nickelous oxide (NiO) [Fm3̄m, cubic], temperature: 300 by Boltzmann equation in r2SCAN+U → mean width of the phonons, as a share of their frequency, at 300 K by the Boltzmann equation in r2SCAN+U 1.29 %, share of the lattice thermal conductivity that is tunnelling between modes at 300 K by the Boltzmann equation in r2SCAN+U 0.35 %
Mn₂HfO₆ [P3̄1m, trigonal], temperature: 300 by Boltzmann equation in r2SCAN+U → mean width of the phonons, as a share of their frequency, at 300 K by the Boltzmann equation in r2SCAN+U 0.70 %, share of the lattice thermal conductivity that is tunnelling between modes at 300 K by the Boltzmann equation in r2SCAN+U 1.00 %
Cu₂Pd₃O₅ [P4₂/m, tetragonal], temperature: 300 by Boltzmann equation in r2SCAN+U → mean width of the phonons, as a share of their frequency, at 300 K by the Boltzmann equation in r2SCAN+U 0.53 %, share of the lattice thermal conductivity that is tunnelling between modes at 300 K by the Boltzmann equation in r2SCAN+U 0.68 %
trirutile Ta₂VO₆, temperature: 300 by Boltzmann equation in r2SCAN+U → mean width of the phonons, as a share of their frequency, at 300 K by the Boltzmann equation in r2SCAN+U 2.01 %, share of the lattice thermal conductivity that is tunnelling between modes at 300 K by the Boltzmann equation in r2SCAN+U 5.38 %
NiSiO3 [R-3], temperature: 300 by Boltzmann equation in r2SCAN+U → mean width of the phonons, as a share of their frequency, at 300 K by the Boltzmann equation in r2SCAN+U 0.90 %, share of the lattice thermal conductivity that is tunnelling between modes at 300 K by the Boltzmann equation in r2SCAN+U 2.00 %
CdZn₃Ni₄Pd₂Pt₂O₁₆ [C2, monoclinic], temperature: 300, grain: 50 by Boltzmann equation in r2SCAN+U → mean width of the phonons, as a share of their frequency, at 300 K by the Boltzmann equation in r2SCAN+U 0.89 %, share of the lattice thermal conductivity that is tunnelling between modes at 300 K by the Boltzmann equation in r2SCAN+U 1.81 %
nickel orthotitanate (Ni₂TiO₄) [Fd3̄m, cubic], temperature: 300 by Boltzmann equation in r2SCAN+U+rVV10 → mean width of the phonons, as a share of their frequency, at 300 K by the Boltzmann equation in r2SCAN+U 1.21 %, share of the lattice thermal conductivity that is tunnelling between modes at 300 K by the Boltzmann equation in r2SCAN+U 2.17 %
LiFe₂F₆ [P4₂nm, tetragonal], temperature: 300, grain: 50 by Boltzmann equation in r2SCAN+U → mean width of the phonons, as a share of their frequency, at 300 K by the Boltzmann equation in r2SCAN+U 3.70 %, share of the lattice thermal conductivity that is tunnelling between modes at 300 K by the Boltzmann equation in r2SCAN+U 16.42 %